Computed values

crystal; symmetry; case; functional; remark; result
Zn₂SnO₄ (P₄₁₂₂) with Mo replacing 6.25% of the Zn atoms, i.e. 1.5×10²¹ Mo atoms per cm³; -; r2SCAN cell dimensions of the dopant-free crystal, periodic neutral dopants on 6-coordinate sites with O ligands, spin-orbit effects excluded; LAK on r2SCAN geometries; not checked against measurements; "band velocity renormalization v/v_undoped at the Fermi surface (corrected for Brillouin-zone folding) 0.96; band-unfolding weight on the Fermi surface 97 %; site-projected band weight on Mo (Fermi surface) 2.0 %; site-projected band weight at the Fermi surface (replaced atom, before doping) 1.1 %"
anatase TiO2 with 4 Sb for Ti and 1 Ti vacancy in 12 formula units; -; lowest arrangement found, stress-free, space group P1, the ideal anatase cell's axes a ≤ b, single domain at 0 K and fixed strain; DFT-LDA; the same calculation in r2SCAN+rVV10 missed its lab check; "effective dielectric constant along the a axis over a ±1 MV/cm field range 22.8; field-induced polarization along a at 1 MV/cm (stiffer sense) 1.93 μC/cm2; capacitive energy density at an a-axis electric field of 1 MV/cm with the stiffer polarity 0.96 J/cm³; a-axis polarisation induced by a field of 1 MV/cm in the more polarisable sense 1.94 μC/cm2; energy storage density at 1 MV/cm along the a axis, in the softer sense 0.97 J/cm³"
4H-SiC (P63mc) with Mg on 1.56% of the C sites (7.6×10²⁰ cm⁻³); -; periodic array of neutral dopants, site beside 4 Si (hexagonal), at the undoped r2SCAN lattice, site symmetry m; r2SCAN meta-GGA; "not checked against measurements; another form is close in energy, and other methods may prefer it"; "average relative change in lattice parameter for an unconstrained cell 0.386 %; lattice strain parallel to c on releasing the cell constraint 0.422 %; strain ⊥ c expected on cell optimisation 0.368 %; relative change in lattice parameter per unit dopant concentration 5.11 Å3; calculated Eg(strained) − Eg(unstrained) for the dopant-induced lattice strain alone -0.002 eV"
V_O near the orthorhombic Hf₀.₅Zr₀.₅O₂(100)/amorphous SiO₂ interface; -; in o-Hf₀.₅Zr₀.₅O₂, 0.3 Å away from interface 2; r2SCAN meta-GGA; "one site in one model; shallow levels aren't counted; the defect moves or rebonds away from this site; a charge that is stable in HSE06 wasn't tried in r2SCAN"; "stable charge state with the Fermi level at the VBM of orthorhombic Hf₀.₅Zr₀.₅O₂ 2 e; lowest-energy charge state with the Fermi level at the conduction-band minimum of orthorhombic Hf₀.₅Zr₀.₅O₂ 0.00 e"
slab model of the orthorhombic Pca21 ZrO₂ (100) surface (free-standing, 6 cation layers); -; polar axis c, 1×2 cell, bare, 1 Zn for Zr and 1 O vacancy per 51 Å² cell, dopants in the middle layers; PBEsol on r2SCAN+rVV10 geometries; "not checked against measurements; the doped film is only metastable; includes a rearrangement of a face"; "dissolution energy of wurtzite ZnO in the host, releasing monoclinic ZrO₂ 1.546 eV per Zn; absolute change on doping in the vacuum-level difference between the two faces 0.15 eV"
clean Mo(110); -; "C atom (in C6H6N; bonded to H and 2 C, and to 2 Mo of the surface; one of 2 alike) of the adsorbed product of the step aniline → NHPh* + H* (aniline dissociates at a bond to H), θ = 0.89 nm⁻²"; RPBE ΔSCF on r2SCAN+rVV10 geometries; "not checked against measurements; the product may have lower forms"; core-level C 1s binding-energy shift (relative to C bonded to H and 2 C in gaseous aniline, C-C 1.39 to 1.40 Å, after adding the adsorbate-free surface's work function) -0.75 eV
single-layer MoS₂; -; one impact of a neutral 50 eV Ar atom, polar angle of incidence 55°, impact parameters of 1.18 Å and 1.53 Å with respect to two first-layer S atoms, surface temperature 0 K, depth counted downward from the top host atom; r2SCAN molecular dynamics; one trajectory, not a mean; "projectile depth in the 0.8 fs snapshot -3.60 Å; projectile depth in the 5 fs snapshot -3.23 Å; projectile depth in the 9.2 fs snapshot -2.86 Å; projectile depth in the 13.4 fs snapshot -2.49 Å; projectile depth in the 17.6 fs snapshot -2.12 Å; projectile depth in the 21.9 fs snapshot -1.76 Å"
O2 adsorbed on Ru(10-15) precovered with 1.8 (EtCp) per nm²; -; 1.69 nm² cell; RPBE//rev-vdW-DF2; "the same calculation in rev-vdW-DF2 missed its lab check on clean surfaces; an adsorbed state may be short-lived; it may split as it lands; the clean surface's cell may differ in width"; ΔE_ads relative to the clean surface (positive = weaker adsorption) 0.84 eV
HfZrO4; Cmmm; Pt on Zr's site; r2SCAN meta-GGA; the spin is unsure; "N_unpaired (q = +2) 2; N_unpaired (q = +1) 1; N_unpaired (q = 0) 0.0; N_unpaired (q = -1) 1; N_unpaired (q = -4) 0.0; μ_Pt in the PAW sphere at defect charge state q = +2 0.62 μB"
a shorted capacitor of polar (Pca21) Hf0.5Zr0.5O2 (001) between W(110) electrodes; -; 8 cation planes thick, ordered alloy, bcc W strained to fit the film, abrupt single-domain model, polarization counted from cubic fluorite, with Ru in place of the metal of the electrode's first plane at its top interface, polarized away from the top interface; RPBE on r2SCAN+rVV10 geometries; not checked against measurements; electric field in the film perpendicular to the interfaces (positive in the polarisation direction) 0.5 MV/cm
Ga-Zn-O in the amorphous phase (Ga:Zn at. ratio 1:2); -; O atom (neighbours Ga at 1.86 Å (which has 4 O), Ga at 1.94 Å (5 O), Zn at 2.10 Å (4 O)), defect-free quenched configuration #6, spectral broadening 1 eV, measured ZnO peak used as the energy calibration standard; r2SCAN with a full core hole; "not checked against measurements; a learned potential made the glass"; "O K-edge absorption intensity at the top of peak 1 of 2 (as a cross section) 1.19 Mb; peak absorption cross section at the oxygen K edge (2nd peak out of 2) 0.86 Mb"
In-Zn-O in the amorphous phase (In:Zn at. ratio 1:3); -; "O atom (bonded to 1 In and 3 Zn; 2.88 Å from the defect) at an O vacancy (charge +2; the missing O was bonded to 1 In and 3 Zn; nearest metals Zn at 2.3 Å, In at 2.3 Å, Zn at 2.6 Å, Zn at 2.7 Å and Zn at 2.7 Å)"; HSE06 on r2SCAN geometries; "such values missed their lab check; a learned potential made the glass"; ¹⁷O C_Q 1.89 MHz
Si₂H₆* → 2 SiH₃* over Si-terminated tetragonal WSi₂(112) bearing 18.5 W atoms/nm²; -; slab cell with a surface area of 1.24 nm²; harmonic transition-state theory on r2SCAN+rVV10//rev-vdW-DF2; "the same calculation in rev-vdW-DF2 missed its lab check on clean surfaces' barriers; an adsorbed state may be short-lived; the layer is metastable; only an estimate, as no saddle converged; may be too fast, as any rise to the separated fragments isn't counted; a reactant or product has no intact minimum"; common logarithm of the rate constant of the back reaction in s⁻¹ per site, at 300 °C and unit coverages -4.1
monoclinic Hf₀.₅Zr₀.₅O₂, space group P21/c; -; εxx = εyy = -2% referred to the polar phase's (011) plane, this phase's own lowest-energy orientation, one SQS realization, Hf₁₆Zr₁₆O₆₄; GGA-PBEsol; not checked against measurements; energy above the polar Pca2_1 film -46.4 meV per formula unit
SiH₂I₂* scission to SiH₂I* + I* over Ni-terminated δ-phase Ni₂Si (100) (lattice axes b < a < c) carrying 5.7 preadsorbed CO per nm²; -; slab cell with a surface area of 1.05 nm²; harmonic transition-state theory on r2SCAN+rVV10//rev-vdW-DF2; "the same calculation in rev-vdW-DF2 missed its lab check on clean surfaces' barriers; the layer rearranges into a higher form than its reference, and a lower one may exist"; "common logarithm of the rate constant of the back reaction in s⁻¹ per site, at 300 °C and unit coverages 2.3; log10(sr) at 300 °C, with sr the reactive sticking coefficient without blocking by the layer 0.0"
BP; F-43m; cleavage on the (110) plane; r2SCAN meta-GGA; "this method missed its lab check; leaves out plastic flow and lattice trapping"; "lowest mode-I Griffith critical stress intensity KG among all crack-front directions 1.26 MPa m^0.5; maximum Griffith mode-I fracture toughness over crack-front directions 1.31 MPa m^0.5"
•O=Al2 center near the interface of a-Al₂O₃ with single-layer MoS₂; -; 1.6 Å into the amorphous Al2O3 from interface 1, total charge 0, reaction: O-H + H′2 → O-H′ + HH′; HISS + transition-state theory with a kT/h prefactor; "one path at one site in one model; an end point may not be fully relaxed; the path dips below its start; not checked against measurements"; "order of magnitude, log10(k/s⁻¹), of the forward rate with zero-point vibrational energy correction at 125 °C -6.6; order of magnitude, log10(k/s⁻¹), of the forward rate with zero-point vibrational energy correction at 400 °C 1.6"
otherwise clean A-face GaAs(111) in the 2×2 reconstruction; -; "reaction H2(g) + Cl* → H* + HCl(g) (exchange with a surface group; the molecule's H atom bonds to the surface group's Cl atom, and the rest of the molecule stays on the surface) at a surface Ga atom, adjacent As-H group, surface supercell of 1.66 nm²"; rev-vdW-DF2//r2SCAN+rVV10; not checked against measurements; "adsorption energy prior to reaction, negative for binding -0.07 eV; energy change on going from the separated reactants to the separated products 1.18 eV; reaction energy ΔE, separated reactants → adsorbed products (before desorption) 0.84 eV; energy required to desorb the gaseous product 0.33 eV"
the aqueous cleavage of the Si-O bond of Si(OH)3-OH by HF; -; 4 further explicit waters, etchant at 1 mol/L, associative path; ωB97M-V/SMD//B3LYP-D4; "this method missed its lab check; in ωB97M-V/SMD it lies below a neighboring minimum, so is no barrier from that side"; G_rel of the 2nd TS (H transfer, 25 °C, reference: reactants at infinite separation) 26.7 kJ mol⁻¹
H interstitial in 4:1:1 (In:Sn:Zn) amorphous In-Sn-Zn oxide; -; simulation cell of 150 atoms, sample ID 5, Fermi level at the conduction band bottom, energies vs. ½H₂; r2SCAN meta-GGA; "a learned potential made the glass; not checked against measurements; the trap may ionise in a larger cell; includes a lasting rearrangement of the glass"; lowest formation energy over all sites for a hydroxyl next to two trapped electrons at charge -1 0.25 eV
Ir(cyclo[CCH₂CH₂CHCHCH₂CH₂CH])(EtCp)(a) → Ir(EtCp)(a) + cyclo[CCH₂CH₂CHCHCH₂CH₂CH](a) on the Ir(111) facet; -; -; harmonic transition-state theory on r2SCAN+rVV10//rev-vdW-DF2; "the same calculation in rev-vdW-DF2 missed its lab check on barriers; an adsorbate's ring lies on the surface, and has nearly left its metal; no saddle was found on the path"; "log10 of the rate constant of the forward reaction in s⁻¹ at 200 °C -0.6; log10 of the rate constant of the forward reaction in s⁻¹ at 300 °C 2.0; log10 of the rate constant of the forward reaction in s⁻¹ at 400 °C 3.9"
bare α-Al2O3(0001); -; "Cl atom (in BCl2; bonded to B, and to Al of the surface) of the adsorbed product of the step BCl3 → BCl2* + Cl*, coverage 0.73 per nm²"; HSE06 ΔSCF on r2SCAN+rVV10 geometries; "its lab check passed, but had no case like this; the product may have lower forms"; Cl 2p3/2 binding energy (referenced to the vacuum level of the adsorbate-free surface, calibrated to one measured line) 207.01 eV
In-Ga-O in the amorphous phase (In:Ga at. ratio 2:1); -; "O atom (bonded to 2 In and 1 Ga; to 2 In and 2 Ga without the defect; 3.00 Å from the defect) at two interstitial H from a split H2 (charge 0; as one H on metal and a hydroxyl; the metals nearest to either H are In at 1.8 Å, Ga at 2.6 Å, In at 2.7 Å, In at 2.7 Å and In at 2.8 Å)"; r2SCAN meta-GGA; "such values missed their lab check; a learned potential made the glass; the sign means little, as η is near 1"; "¹⁷O C_Q -3.94 MHz; ηQ 0.95"
a-Nb₂O₅; -; reaction Nb-O + H2S → Nb-SH + H-O of one molecule with one Nb-O bond, reaction product at one 2.01 Å bond chosen for a low-energy saddle point, where the attacked Nb had 5 O neighbours and the leaving O had 2 Nb, its other bond lying at 151° to this one; r2SCAN+rVV10; "a learned potential made the glass; other bonds change too; the attacked bond doesn't fully break"; "net Bader charge of the niobium atom under attack 2.80 e; atoms-in-molecules (AIM) net charge of the leaving oxygen -1.23 e; AIM charge on the sulfur atom from the reactant molecule -0.48 e; Bader charge on the transferred H atom 0.64 e"
bixbyite In₂O₃(111) with a fluorinated surface holding 10.1 F per nm²; -; etch step *InF3 + HF(g) → *InF3-F + H (on 1 O) (HF splitting its H-F bond), at a site with one In that starts bonded to O at 2.09, O at 2.17, O at 2.29, F at 2.11, F at 2.16 and F at 2.24 Å, 1.78 nm² cell; RPBE//r2SCAN+rVV10; "not checked against measurements; a barrierless path may exist; a higher saddle may lie on the way; a lower path may exist; a surface atom is also pulled from its site; the surface has many forms, and lower ones may exist"; "activation energy from the adsorbed state 0.94 eV; ΔE‡ measured from the separated reactants 0.55 eV; activation energy of the reverse reaction 0.52 eV"
hydroxylated MgO(111), with 13.1 bridging OH per nm²; -; "reaction O-H* + Si2Cl6 → O-Si(SiCl3)Cl2* + HCl (first ligand exchange; SiCl3 = trichlorosilyl), A_cell = 0.91 nm²"; rev-vdW-DF2//r2SCAN+rVV10; r2SCAN+rVV10 missed its lab check on barriers; "forward energy barrier from the beginning of the minimum-energy path 0.43 eV; E(TS) − E(separated reactants) 0.09 eV; reverse activation energy from an intermediate 1.81 eV; effective barrier with desorption included (largest climb from any state to a later one along the reaction path) 0.58 eV"
O atoms adsorbed on the η2-phase CuAl (001) surface, Al/Cu-terminated, in the b < c < a cell setting; -; slab cell with a surface area of 1.23 nm²; optB88-vdW//rev-vdW-DF2; not checked against measurements; mean reaction energy per adsorbate for forming the adlayer from O₂(g), at 0.8 nm⁻² -3.90 eV
MeOH adsorbed on amorphous Si3N4 with 4.3 F and 4.3 NH per nm²; -; intact molecule, surface coverage 0.86 nm^-2; ωB97M-V//r2SCAN+rVV10; "not checked against measurements; one small patch, and a learned potential made the glass; the surface is metastable, as it has a lower form"; energy of adsorption, negative when adsorption is favorable -0.65 eV
diamond cubic Si; #227; substitutional S dopant, charge +1, spin 1/2, about Td symmetry, nucleus: Si with 4 Si at 2.34 to 2.37 Å, 2.34 Å from the atom with the most spin, mean of 12 alike; PBEsol on HSE06 geometries; the isotropic part lacks core polarization; "isotropic hyperfine constant a(²⁹Si) 3.79 MHz; ²⁹Si anisotropic HFCC A_aniso (A∥ = A_iso + 2A_aniso) 0.09 MHz"
α-cristobalite-type SiO₂(101) with a surface OCH₃ concentration of 4.9 × 10¹⁸ m⁻²; -; Cl atom (bonded to C of the surface) of reacted BCl3 (split into BCl2 (on O) and CH3Cl (with CH3 from the slab, with no bond to the surface)), θ = 0.61 nm⁻²; PBEsol ΔSCF on r2SCAN+rVV10 geometries; "its lab check passed, but had no case like this; other products may be lower"; Cl 2p3/2 binding energy (referenced to the vacuum level of the adsorbate-free surface, calibrated to one measured line) 204.70 eV
F at the Σ3 (112)[11̄0] symmetric tilt grain boundary of bcc Ta; -; area per solute atom of 0.80 nm²; r2SCAN meta-GGA; this method missed its lab check; minimum segregation energy over all sites, relative to an interstitial site in bulk Ta (negative if bound) -0.27 eV
freestanding (0001)-oriented film of wurtzite GaN (P63mc, 7 cation layers thick); -; 2×2 cell of 35 Å², terminated by 3 OH⁻ (positive face) and 3 H⁺ (negative face), with 1 Ga replaced by Sc in the middle layers; r2SCAN on r2SCAN+rVV10 geometries; not checked against measurements; solution energy (taking up rock-salt ScN and giving off wurtzite GaN) 1.175 eV per Sc